Computed values

1. CoHgO4Pd2(100) surface (#12), 17.7 Å slab: DFT (LDA) specific surface energy 2.08 J/m2
2. ilmenite-type MgO3Sn(11-20) surface, 8.0 Å slab: r²SCAN+D3(BJ)-ATM specific surface energy 1.90 J/m2
3. Fe2Co (Fmmm), (010) surface, 7.9 Å film: DFT-PBEsol specific surface energy 2.75 J/m2
4. face-centered cubic Co(111) surface, 12.2 Å slab: DFT-PBE specific surface energy 2.07 J/m2 [observed: Co (Fm-3m): mean surface energy = 1.95 J/m² (solid at melting point)]
5. CdKSb(100) surface (#129), 14.4 Å slab: DFT-PBEsol specific surface energy 0.36 J/m2
6. CGe2Si3(11-20) surface (#156), 9.1 Å slab: PET-OMat-S (machine-learned potential) specific surface energy 0.50 J/m2
7. Al(111) surface (#225), 20.9 Å slab: MEAM (force field) specific surface energy 0.63 J/m2 [observed: Al (Fm-3m): mean surface energy = 0.98 J/m² (crystal-vapor)]
8. NiPtV(010) surface (#44), 3.7 Å slab: DFT-PBE specific surface energy 2.69 J/m2
9. L12 Pd3Fe (Pm-3m), (111) surface, 4.4 Å film: SevenNet-0 (machine-learned potential) specific surface energy 1.14 J/m2
10. AsIn2N(11-20) surface (#156), 7.7 Å slab: PET-OMat-S (machine-learned potential) specific surface energy 0.21 J/m2
11. AlAsGaN(11-20) surface (#156), 8.8 Å slab: DFT (LDA) (remark: doubtful: it includes the strain energy of another functional's geometry) specific surface energy 0.18 J/m2
12. PbSn(100) surface (#51), 11.8 Å slab: PBE+SOC (remark: doubtful: it includes the strain energy of another functional's geometry) specific surface energy 0.42 J/m2
13. Lu(11-20) surface (#194), 10.4 Å slab: DFT-PBEsol specific surface energy 1.26 J/m2
14. AuPd(10-10) surface (#166), 6.5 Å slab: PET-OMAD-S (machine-learned potential) specific surface energy 1.51 J/m2
15. marcasite FeTe2(001) surface, 11.5 Å slab: MACE-MPA-0 (machine-learned potential) specific surface energy 0.83 J/m2
16. ordered W0.5Mo0.5Si2(010) surface (#65), 15.8 Å slab: DFT (LDA) (remark: doubtful: it includes the strain energy of another functional's geometry) specific surface energy 2.72 J/m2
17. ordered Mg0.25Cd0.75S0.5Se0.5(010) surface (#8), 8.4 Å slab: PET-OMat-S (machine-learned potential) specific surface energy 0.32 J/m2
18. Ge2Sc2SeTe4(010) surface (#8), 8.6 Å slab: DFT-r2SCAN specific surface energy 0.24 J/m2
19. ordered Mg0.5Hg0.5Se0.5Te0.5(11-20) surface (#160), 8.9 Å slab: DFT-PBE (remark: doubtful: it includes the strain energy of another functional's geometry) specific surface energy 0.24 J/m2
20. TaNbN2 (P-6m2), (11-20) surface, 7.3 Å film: DFT (LDA) specific surface energy 3.52 J/m2
21. Al3NPSb (Cm), (010) surface, 5.4 Å film: r²SCAN+D3(BJ) (remark: doubtful: it includes the strain energy of another functional's geometry) specific surface energy 0.91 J/m2
22. AuCuSn2 (Pnnm), (010) surface, 10.9 Å film: DFT-PBEsol specific surface energy 0.77 J/m2
23. AlRu2Ta(110) surface (#123), 4.4 Å slab: PET-OMAD-S (machine-learned potential) specific surface energy 2.46 J/m2
24. Pd2TiZn(110) surface (#123), 4.6 Å slab: DFT-PBE (remark: doubtful: it includes the strain energy of another functional's geometry) specific surface energy 1.34 J/m2